gaseous NiOCl2 by PBE0-D3(BJ)//ωB97X-D3(BJ) (remark: the singlet is spin-contaminated, so the true gap may be twice this) → energy of the singlet relative to the quintet 34.7 kJ/mol